Computed values

Calculations on an O atom (neighbours Ga at 1.80 Å (which has 4 O), In at 2.09 Å (5 O), In at 2.15 Å (5 O); 3.24 Å from the defect) at an O vacancy (charge +2; the missing O was bonded to 2 Ga and 1 Zn; nearest metals Ga at 1.7 Å, Ga at 2.3 Å, Zn at 2.5 Å, Ga at 3.4 Å and Zn at 3.7 Å) in amorphous In-Ga-Zn oxide (In:Ga:Zn = 2:3:1) (1 eV broadening, energy scale calibrated to ZnO's measured peak) with r2SCAN with a full core hole (remark: such values missed their lab check; a learned potential made the glass; includes a lasting rearrangement of the glass) yield an onset of the O K-edge absorption (where the cross-section reaches 0.25 Mb) of 531.74 eV, a centroid of the O K-edge absorption (over 528 to 548 eV) of 538.47 eV, a peak energy of the O K-edge absorption (1st of 4 peaks) of 533.3 eV, a peak energy of the O K-edge absorption (2nd of 4 peaks) of 537.1 eV, a peak energy of the O K-edge absorption (3rd of 4 peaks) of 540.0 eV and a peak energy of the O K-edge absorption (4th of 4 peaks) of 542.8 eV. Calculations on the reactant complex of the gas-phase abstraction Cu(hfac)(cod) + OH → Cu(cyclo[CH2CH2CHCHCH2CHCHCH])(hfac) + H2O (doublet; cod: 1,5-cyclooctadiene, hfac: hexafluoroacetylacetonate) with PBE0-D3(BJ)//ωB97X-D3(BJ) (remark: not checked against measurements) yield an enthalpy at 298 K relative to the separated reactants of -133.9 kJ/mol. With HSE06 (relaxed in HSE06), we obtain for substitutional N on the O site in amorphous Ga-Zn-O (Ga:Zn = 1:1) (n-type limit (EF at the CBM), references ½N2 and ½O2) (remark: a learned potential made the glass; not checked against measurements, and a related check on crystals missed) a standard deviation over sites of the formation energy (charge +1) of 0.41 eV, a standard deviation over sites of the formation energy (charge 0) of 0.18 eV and a standard deviation over sites of the formation energy (charge -1) of 0.29 eV. With r2SCAN on r2SCAN+rVV10 geometries, we obtain for a surface Zn atom (bonded to 4 O; 1.3 Å below the adsorbate-free surface's top heavy atom; one of 3 alike) beside intact adsorbed Si2H6 on hydroxylated wurtzite ZnO(0001), with 5.6 bridging OH per nm² (coverage 0.92 per nm²) (remark: the slab has an unscreened polarization field; at best metastable, as a reacted form is lower; a bond of the surface opens) a Bader charge of Zn (ground state) of 1.30 e, a Bader charge of Zn (with the core hole, counting its charge) of 1.86 e and a range of the initial-state Zn 2p3/2 shifts over the like atoms (highest less lowest) of 0.15 eV.